First-principles data

Co6PdPt(211) [Fm-3m, No. 225] by r²SCAN => surface energy 2.27 J/m²
Ti13Ga3B20(010) [Pmmm, No. 47] by r²SCAN => surface energy 1.67 J/m²
Y3Zr2N4(02-27) [P-3m1, No. 164] by r2SCAN+rVV10 => surface energy 1.46 J/m²
Tl3In2O5(OH)5(150) [Pmn21, No. 31] by r2SCAN+rVV10 => surface energy 0.96 J/m²
Cs4SiTe4(310) [P-43m, No. 215] by r²SCAN => surface energy 0.06 J/m²
TeO3(301) [Im-3, No. 204] by r²SCAN (remark: may be polar) => surface energy 1.41 J/m²
CrTe2(100) [Pa-3, No. 205] by r²SCAN => surface energy 0.34 J/m²
TaCoB(11-21) [P-62m, No. 189] by r²SCAN => surface energy 3.15 J/m²
CaFe15As32(001) [C2/m, No. 12] by r²SCAN => surface energy 0.89 J/m²
CoNi6Ga(0001) [P-6m2, No. 187] by r²SCAN => surface energy 1.83 J/m²
CaZnMnN2(0001) [P3m1, No. 156] by r²SCAN (remark: may be polar) => surface energy 0.91 J/m²
HfTiMnNiSi2(201) [P21/m, No. 11] by r2SCAN+rVV10 => surface energy 2.67 J/m²
Na2NiCoO4(001) [Imma, No. 74] by r²SCAN => surface energy 0.74 J/m²
K2SnTe3(001) [Cmce, No. 64] by r²SCAN => surface energy 0.19 J/m²
CsZr3F13(10-14) [R-3m, No. 166] by r2SCAN+rVV10 => surface energy 0.35 J/m²
Cr3Ge(001) [P4/mmm, No. 123] by r²SCAN => surface energy 1.53 J/m²
YMn2Si2(104) [I4/mmm, No. 139] by r²SCAN => surface energy 1.68 J/m²
La2Mn2ThP2O4 [I4/mmm], (112) surface by r²SCAN => surface energy 1.55 J/m²
TiVPd2Si2 [P21/m], (10-1) surface by r²SCAN => surface energy 2.14 J/m²
CoGe(011) [P21/c, No. 14] by r²SCAN => surface energy 1.14 J/m²
Mn3Si(310) [Pm-3n, No. 223] by r²SCAN => surface energy 1.57 J/m²
BaCa2MnPHF4(01-12) [R-3m, No. 166] by r²SCAN => surface energy 0.57 J/m²
β-MnO2 [P42/mnm], (100) surface by r2SCAN+U => surface energy 1.51 J/m²
CaLaMnC2(010) [Pnma, No. 62] by r²SCAN => surface energy 1.00 J/m²